* vacant C site near the interface of SiO$_2$ on 4H-SiC(1$\bar{1}$00), 4H-SiC side of interface 2, depth 5.6 Å, site with 4 Si neighbors: HSE06 (remark: one site in one model; this method missed its lab check; includes rebonding) fixed-geometry 0 → -1 level above the valence-band edge of 4H-SiC 3.32 eV, relaxation energy after the vertical transition from charge 0 to -1 0.67 eV, fixed-geometry -1 → 0 level above the valence-band edge of 4H-SiC 2.08 eV, relaxation energy after the vertical transition from charge -1 to 0 0.57 eV, mass-weighted displacement ΔQ between charge states 0 and -1 5.6 amu^½ Å